rev-vdW-DF2//r²SCAN+rVV10 run on clean GaAs(001)-c(4×4)β, strained by +3.0% in its plane, neutral P atom on As's site, periodic surface cell, 1.35 nm² (remark: r2SCAN+rVV10 missed its lab check) finished: segregation energy from the eighth atomic layer to the top atomic layer (negative if favourable) = 0.36 eV, segregation energy from the eighth atomic layer to the second atomic layer (a fourfold site next to two anions) (negative if favourable) = 0.10 eV, segregation energy from the eighth atomic layer to the second atomic layer (a threefold site next to one anion) (negative if favourable) = 0.24 eV, segregation energy from the eighth atomic layer to the fourth atomic layer (negative if favourable) = -0.09 eV, segregation energy from the eighth atomic layer to the sixth atomic layer (negative if favourable) = 0.01 eV